Calculated properties

| crystal | symmetry | functional | remark | result |
|---|---|---|---|---|
| Sn2PdNiLa | P4/nmm, No. 129 | r²SCAN | - | ratio of absorption cross-section to particle volume for a small sphere suspended in water at wavelengths of 400 to 700 nm 21 μm²/μm³; ratio of absorption cross-section to particle volume for a small sphere suspended in water at wavelengths of 700 to 1350 nm 7.5 μm²/μm³ |
| VRb3O3S | P21/m, No. 11 | r²SCAN | - | d_NN(V–O) 1.69 Å; d_NN(V–S) 2.24 Å; d_NN(Rb–O) 2.76 Å |
| Ag2B2SeS3 | C2, No. 5 | r²SCAN | - | elastic constant C46 -9.0 GPa |
| Sn2SrSb2 | R-3m, No. 166 | r2SCAN+rVV10 | metallic, and in good metals electrons carry most of the heat | bulk modulus divided by modulus of rigidity 1.41; longitudinal wave velocity 3.67 km s⁻¹; transverse elastic wave velocity v_t 2.22 km s⁻¹; Debye sound velocity v_D 2.45 km s⁻¹; θ_D 230 K; glass limit of κ_lat 0.45 W/m·K |
| ScMnCu4Ga2 | P4/mmm | r²SCAN | - | magnetic moment at the Mn site 3.84 Bohr magnetons |
| PbAgSr2Cl8 | P-1, No. 2 | r2SCAN+rVV10 | - | m*_DOS (electrons) 7.3 mₑ; effective density of states at the conduction band edge at 300 K 4.9e+20 cm⁻³; energy of the next same-spin conduction band above the lowest conduction band 3.11 eV; m_h* 26 mₑ; valence-band density-of-states effective mass 12 mₑ; N_v at 300 K 1e+21 cm⁻³ |
| ZnAu2Ba4 | Cm, No. 8 | r²SCAN | - | ρλ along the worst axis 49.5 ×10⁻¹⁶ Ω m²; transport spin polarisation -13 % |
| AuAgLa2Ge2 | P3m1, No. 156 | r²SCAN | - | density of states at the Fermi level 0.12 per eV per atom |
| Pd7AlP2Te2 | I4/mmm | r²SCAN | - | bare conduction-electron plasma energy E_p 4.88 eV; smallest principal Drude plasma energy ħω_p 1.87 eV; ħω of the lowest plasmon 16.40 eV; quasi-static Q_LSPR (−ε_1/ε_2) at 633 nm 0.44; percentage of solar radiation absorbed by an opaque slab 32 %; visible light transmission (VLT) through a 10 nm film 19 % |
| CaBi4O9 | P2/c | HSE | - | calculated E_g^dir 2.37 eV; calculated E_g (with SOC) 2.13 eV; calculated E_g^dir (with SOC) 2.34 eV |
| Dy3Rh4Ge13 | Pm-3n | r²SCAN | - | average Dy Bader charge 1.63 e; average Rh Bader charge -0.85 e; average Ge Bader charge -0.11 e |
| CuSc2Y | Cmcm, No. 63 | r²SCAN | metallic, and in good metals electrons carry most of the heat | bulk modulus divided by modulus of rigidity 2.13; longitudinal wave velocity 4.80 km s⁻¹; transverse elastic wave velocity v_t 2.58 km s⁻¹; Debye sound velocity v_D 2.88 km s⁻¹; θ_D 301 K; glass limit of κ_lat 0.68 W/m·K |
| NpCdRb2O6 | Fm-3m, No. 225 | r²SCAN | - | N(E_F) with SOC 0.56 per eV per atom |
| CaPt2Ga2 | I4/mmm | r²SCAN | - | density of states at the Fermi level 0.33 per eV per atom |
| In8Pd3Ba3 | Immm, No. 71 | r²SCAN | - | E_form -0.6 eV/atom |
| C24H24CoN6O4 | P-1, No. 2 | r2SCAN+rVV10 | - | elastic constant C44 14.2 GPa; elastic constant C55 11.1 GPa; elastic constant C66 13.3 GPa; elastic constant C14 0.4 GPa; elastic constant C15 0.7 GPa; elastic constant C16 10.1 GPa |
| Ga2ScLa3 | Ibam, No. 72 | r²SCAN | - | ρλ along the worst axis 39.4 ×10⁻¹⁶ Ω m²; transport spin polarisation 61 % |
| MoTa2Ti3B4 | Amm2, No. 38 | r²SCAN | - | calculated bandgap 0.0 eV |
| SnFe3Ti2 | P63/mmc, No. 194 | r²SCAN | - | bare conduction-electron plasma energy E_p 2.46 eV; smallest principal Drude plasma energy ħω_p 2.13 eV; ħω of the lowest plasmon 17.11 eV; quasi-static Q_LSPR (−ε_1/ε_2) at 633 nm 0.11; percentage of solar radiation absorbed by an opaque slab 40 %; visible light transmission (VLT) through a 10 nm film 22 % |
| GaAg2AsSe4 | I-4, No. 82 | r2SCAN+rVV10 | - | m_h* (ab plane) 0.66 mₑ; hole effective mass along c 1.1 mₑ |
| RuTbSi | Pnma, No. 62 | r²SCAN | - | E_form -0.9 eV/atom |
| UY3Rb4Se8 | R-3m, No. 166 | r2SCAN+rVV10 | - | Se 4p electron count per atom (filled states) 4.9; normalized first moment of the occupied Se 4p projected density of states about the VBM -3.48 eV |
| Pd2Zn3Al | C2/c | r²SCAN | - | interband imaginary permittivity ε″ at 0.5 eV 61; interband imaginary permittivity ε″ at 0.75 eV 34; interband imaginary permittivity ε″ at 1 eV 24; interband imaginary permittivity ε″ at 1.25 eV 28; interband imaginary permittivity ε″ at 1.5 eV 20; interband imaginary permittivity ε″ at 2 eV 13 |
| Hg3H2As2O8 | C2/c | r2SCAN+rVV10 | - | electron mass 4° off the ab-plane normal 0.36 mₑ; m_e*[010] 1.1 mₑ; electron effective mass at 4° from the a axis 1.8 mₑ |
| C4H8Cd3N6O10S2 | P21/c, No. 14 | r2SCAN+rVV10 | - | m*_DOS (electrons) 0.63 mₑ; effective density of states at the conduction band edge at 300 K 1.3e+19 cm⁻³; gap to the next-higher conduction band 0.65 eV; m_h* 15 mₑ; valence-band density-of-states effective mass 16 mₑ; N_v at 300 K 1.6e+21 cm⁻³ |
| Ce2P3N7 | C2/c, No. 15 | r²SCAN | - | formation energy relative to the convex hull 0.0 meV/atom; crystal binding energy relative to isolated atoms 5.53 eV/atom; crystallographic density D_x 5.35 g/cm3 |
| Sr4SbTe2Br | I4/mmm, No. 139 | HSE | - | calculated E_g^dir 1.72 eV; calculated E_g (with SOC) 1.56 eV; calculated E_g^dir (with SOC) 1.58 eV |
| In5ScY6 | Immm, No. 71 | r²SCAN | - | average Y Bader charge 1.33 e; average Sc Bader charge 0.58 e; average In Bader charge -1.72 e |
| Al6GaZn | P4/mmm, No. 123 | r²SCAN | - | L* 95; a* value -1; CIELAB b* (+ yellow, − blue) -1; CIELAB chroma 1 |
| Ca2Au4InAl3 | P-4m2 | r²SCAN | - | interband imaginary permittivity ε″ at 3 eV 5.4; interband imaginary permittivity ε″ at 5 eV 5.6 |
| Cu2Mg6Sr | P4/mmm, No. 123 | r²SCAN | - | average Sr Bader charge 1.34 e; average Mg Bader charge 0.50 e; average Cu Bader charge -2.17 e |
| AlRhRuTa | F-43m, No. 216 | r²SCAN | - | reflectivity (450 nm) 45 %; reflectivity (550 nm) 47 %; reflectivity (633 nm) 46 %; reflectivity (650 nm) 46 % |